First-principles data

We ran DFT (PBEsol) on NaBrF2 [P63/mmc] and found that its formation energy from the elements is -1.74 eV atom⁻¹.
We ran HSE06 hybrid DFT on Zn<sub>5</sub>InGe [#123] (remark: doubtful: it includes the strain energy of another functional's geometry) and found that its formation energy from the elements is 0.13 eV atom⁻¹.
When Ti<sub>5</sub>Ir [#65] is calculated with DFT-LDA (remark: doubtful: it includes the strain energy of another functional's geometry), the formation energy from the elements is -0.36 eV atom⁻¹.
We ran PET-OMat-S (machine-learned potential) on Ni<sub>5</sub>Tl [#65] and found that its formation energy from the elements is 0.17 eV atom⁻¹.
We ran PET-OMat-S (machine-learned potential) on In<sub>2</sub>HgTe<sub>2</sub> [#11] and found that its formation energy from the elements is -0.22 eV atom⁻¹.
When BaAg<sub>2</sub>MoS<sub>4</sub> [#23] is calculated with DFT (PBEsol) (remark: not the ground state), the formation energy from the elements is -0.69 eV atom⁻¹.
We ran vdW-DF3-opt1 on AgCu [#51] and found that its formation energy from the elements is 0.11 eV atom⁻¹.
When La2CdCu [P4/mmm] is calculated with GAM, the formation energy from the elements is -0.15 eV atom⁻¹.
When BaSrSi [#216] is calculated with vdW-DF2, the formation energy from the elements is -0.37 eV atom⁻¹.
When LiAgTa2S6 [R3] is calculated with DFT-LDA, the formation energy from the elements is -0.88 eV atom⁻¹.
We ran HSE06 hybrid DFT on Zn<sub>3</sub>As<sub>2</sub>O<sub>8</sub> [#2] and found that its formation energy from the elements is -1.44 eV atom⁻¹.
When InAlTe2 [I4/mcm] is calculated with HSE06 hybrid DFT, the formation energy from the elements is -0.48 eV atom⁻¹.
When Ca2Ag2Al [Immm] is calculated with BEEF-vdW, the formation energy from the elements is -0.30 eV atom⁻¹.
When ordered In<sub>0.25</sub>Ga<sub>0.75</sub>As<sub>0.5</sub>Sb<sub>0.5</sub> [#6] is calculated with DFT-LDA, the formation energy from the elements is -0.16 eV atom⁻¹.
We ran DFT (PBEsol) on YSc<sub>2</sub>GaN<sub>4</sub> [#65] and found that its formation energy from the elements is -1.48 eV atom⁻¹.
When BaSrZnGa [#160] is calculated with r2SCAN meta-GGA, the formation energy from the elements is -0.34 eV atom⁻¹.
When ordered Hg<sub>0.25</sub>Cd<sub>0.75</sub>S<sub>0.75</sub>Se<sub>0.25</sub> [#160] is calculated with DFT (PBEsol), the formation energy from the elements is -0.51 eV atom⁻¹.
We ran MS2 on NbV<sub>2</sub>B<sub>6</sub> [#191] (remark: doubtful: it includes the strain energy of another functional's geometry) and found that its formation energy from the elements is -0.68 eV atom⁻¹.
We ran r2SCAN+SOC on TaAlPt<sub>3</sub> [#63] and found that its formation energy from the elements is -0.81 eV atom⁻¹.
We ran rev-vdW-DF2 on HfSnS<sub>4</sub> [#164] and found that its formation energy from the elements is -1.12 eV atom⁻¹.
We ran rVV10 on Sr<sub>2</sub>Hf<sub>2</sub>ZrO<sub>8</sub> [#12] (remark: doubtful: it includes the strain energy of another functional's geometry) and found that its formation energy from the elements is -3.56 eV atom⁻¹.
When CdZn4Se3Te2 [R3m] is calculated with r2SCAN+rVV10, the formation energy from the elements is -0.64 eV atom⁻¹.
We ran DFT (PBEsol) on W4GaC2As [P-6m2] and found that its formation energy from the elements is 0.07 eV atom⁻¹.
We ran DFT-LDA on ordered Cs<sub>0.5</sub>Rb<sub>0.5</sub>CaAs [#99] and found that its formation energy from the elements is -0.92 eV atom⁻¹.
We ran TM on ordered In<sub>0.2</sub>Ga<sub>0.2</sub>Al<sub>0.6</sub>P [#44] and found that its formation energy from the elements is -0.41 eV atom⁻¹.
When BeHg<sub>2</sub>ZnS<sub>4</sub> [#156] is calculated with DFT (PBEsol), the formation energy from the elements is -0.48 eV atom⁻¹.
When Al<sub>3</sub>P<sub>2</sub>As [#186] is calculated with HSE06 hybrid DFT (remark: doubtful: it includes the strain energy of another functional's geometry), the formation energy from the elements is -0.69 eV atom⁻¹.
We ran r2SCAN meta-GGA on RhCu<sub>8</sub> [#139] and found that its formation energy from the elements is 0.01 eV atom⁻¹.
We ran DFT (PBEsol) on Na<sub>2</sub>CuAsS<sub>4</sub> [#121] and found that its formation energy from the elements is -0.50 eV atom⁻¹.
When GaB<sub>2</sub>As<sub>2</sub>Sb [#44] is calculated with PET-OMAD-S (machine-learned potential), the formation energy from the elements is 0.13 eV atom⁻¹.
We ran r2SCAN+D3(BJ) on HfPt<sub>2</sub>S<sub>3</sub>Se<sub>3</sub> [#8] and found that its formation energy from the elements is -0.83 eV atom⁻¹.
We ran r2SCAN meta-GGA on ordered LiSn<sub>0.5</sub>Ge<sub>0.5</sub>Te<sub>2</sub> [#42] and found that its formation energy from the elements is -0.50 eV atom⁻¹.